[DLPNO-CCSD(T)/CBS//B3LYP-D4 plus ωB97M-V/SMD solvation] aqueous cleavage of the Si-O bond of Si(OH)3-OPO(OH)2 (a cluster model of phosphosilicate glass) by HF together with H3O⁺, 3 further explicit waters, etchant at 1 mol/L, its parts already together, associative path (remark: this method missed its lab check): relative Gibbs energy of the adduct INT2 (25 °C, separated reactants as zero) = -13.1 kJ/mol
[LC-ωPBE-D3(BJ)/SMD//B3LYP-D4] reaction in water in which HF, acting with H3PO4, cleaves the Si–O bond of a Si(OH)3-OSiH3 cluster used to model SiO2, 3 further explicit waters, etchant at 1 mol/L, its parts already together, associative path (remark: this method missed its lab check): relative Gibbs energy of the adduct INT2 (25 °C, separated reactants as zero) = 28.7 kJ/mol